{"compound": "Si(110) with an adlayer of H", "system": "band of the Si-H stretch of SiH bonded to three Si (2 modes per cell) at the reacting site before the step H* + H* → H2(g) (at two bonded surface atoms (Si-H and Si-H)), simulation cell of 1.3 nm²", "method": "DFT (PBEsol)", "average length of the stretching bonds [angstrom]": 1.508}
{"compound": "gaseous InMe2(OH2)", "system": "name: aquadimethylindium", "method": "ωB97M-V//ωB97X-D3(BJ)", "weight of In-centered 5p orbitals in the vertical-ionization hole orbital [%]": 39, "weight of In-centered 5s orbitals in the vertical-ionization hole orbital [%]": 27, "weight of C-centered 2p orbitals in the vertical-ionization hole orbital [%]": 19, "weight of H-centered 1s orbitals in the vertical-ionization hole orbital [%]": 4, "ionized-orbital character not attributable to occupied free-atom shells (vertical ionization) [%]": 7, "rms radius of the orbital vacated by ionization without geometry relaxation [angstrom]": 2.0}
{"compound": "HfO2", "space_group": "No. 29", "system": "N_O, charge 0, spin 1/2, on the O site with 3 Hf at a mean 2.10 Å, about C1 symmetry, nucleus: O with 3 Hf at 2.03 to 2.14 Å, 2.81 Å from the atom with the most spin", "method": "PBEsol on HSE06 geometries", "remark": "the electron may be partly the host's own", "a_iso(¹⁷O) [MHz]": -8.32, "A_dip(¹⁷O) (A∥ = A_iso + 2A_dip) [MHz]": -4.71, "¹⁷O quadrupolar coupling constant CQ [MHz]": 1.74, "∫(ρ↑ − ρ↓) dV over the atom's Voronoi cell [electrons]": 0.029}
{"compound": "Co", "space_group": "No. 194", "system": "free-standing 1.27 nm diameter [2-1-10] nanowire, 30 atoms per unit cell, T = 300 K, transport along the wire axis", "method": "RPBE on rescaled PBEsol geometries", "remark": "not checked against measurements; the k-mesh may miscount a channel", "ballistic conductance at E − EF = -0.2 eV [G₀]": 18.0, "ballistic conductance at E − EF = -0.1 eV [G₀]": 20.2, "ballistic conductance at E − EF = +0.1 eV [G₀]": 21.8, "ballistic conductance at E − EF = +0.2 eV [G₀]": 22.4}